the reaction TaBr5* → TaBr4* + Br* on Si-terminated TaSi2(10-12) precovered with 3.9 N(CH3)2 per nm², 1.53 nm² cell / harmonic transition-state theory on r²SCAN+rVV10//rev-vdW-DF2 (remark: the same calculation in rev-vdW-DF2 missed its lab check on clean surfaces' barriers; it may split as it lands; the surface itself rearranges; may be too fast, as any rise to the separated fragments isn't counted) / log10 of the forward rate coefficient in s⁻¹ at 200 °C 8.6 / log10 of the forward rate coefficient in s⁻¹ at 300 °C 9.3 / log10 of the forward rate coefficient in s⁻¹ at 400 °C 9.8
amorphous HfO2 film on amorphous InGa3Zn2O8, O atom (bonded to 1 Ga at 1.82 Å and 2 Zn at 1.84 to 1.93 Å; 4.4 Å from the defect's centre; 1.3 Å into the amorphous InGa3Zn2O8 from the interface) at an O vacancy with added N (charge -1; 1.0 Å into the amorphous HfO2 from the interface) in a stack / r²SCAN ΔSCF on HSE06 geometries (remark: atoms' shifts narrowly missed their lab check; one small model of the interface) / EB(O 1s, with defect) − EB(O 1s, same atom without defect) -0.12 eV
β-trisilicon tetranitride, N-site vacancy complexed with C at the N position, 3-fold Si-coordinated N site (mean distance 1.74 Å) and 3-fold Si-coordinated N site (mean distance 1.74 Å), total magnetic moment 0 μB for q = -2 and 1 μB for q = -3 / HSE06 (remark: the pair isn't bound at some charges; such energies were too low in their lab check) / vertical photoionisation energy for electron release from charge state -3 1.07 eV / vertical luminescence energy for valence-band hole capture, initial defect charge -3 4.69 eV
W(NtBu)2(NMe2)2 adsorbed on bare Ti(0001), coverage 0.64 per nm², reacted: split into WC12H28N4 (on Ti) and 2 × H (on Ti), 2 C-H bonds opened / r²SCAN+rVV10 (remark: this method missed its lab check; the slab's magnetism is unchecked; the slab's magnetism is probably much exaggerated; other products may be lower) / adsorption energy of the reacted state relative to the gas-phase molecule (negative if exothermic) -7.82 eV
bare Mo(110), band of the rock of CH3 bonded to N (the highest in wavenumber of 4 such; one mode per cell) at the reacting site before the step NMe2* + H* → HNMe2 (earlier: HNMe2 dissociates at a bond to H), 1.1 nm² cell / r²SCAN+rVV10 (remark: such values missed their lab check in r2SCAN+rVV10) / ν̃_harm 1196 cm-1 / vibrational wavenumber in the harmonic approximation with hydrogen exchanged for deuterium 1062 cm-1
bare TiN(100), Zr atom (in C9H24N3Zr; bonded to 3 N, and to N of the surface) of the adsorbed product of the step Zr(NEtMe)4 → Zr(NEtMe)3* + NEtMe*, coverage 0.86 per nm² / r²SCAN ΔSCF on r²SCAN+rVV10 geometries (remark: its lab check passed, but had no case like this; its calibration, in a metal, may not carry over; the product may have lower forms; less sure for a transition metal in a compound) / EB(Zr 3d5/2) (EF = 0, calibrated to one experimental line) 180.15 eV
tetragonal ordered In0.5Al0.5P [P-4m2], interstitial Ru atom / G₀W₀@r²SCAN + r²SCAN relaxation energies (remark: a lower state may be missing; less sure for a partly filled d or f shell; a charge may not be stable; not converged with the cell's size; not checked against measurements) / transition level ε(2-/1-) measured from the VBM 2.17 eV
reaction of CuCl with CH3CH2OH to form Cu(CH3CH2O) and HCl in the gas phase / CCSD(T)//ωB97X-D3(BJ) (remark: the same calculation in ωB97M-V missed its lab check on transition metals' reaction enthalpies) / ΔHr(T = 298 K) 118.0 kJ mol⁻¹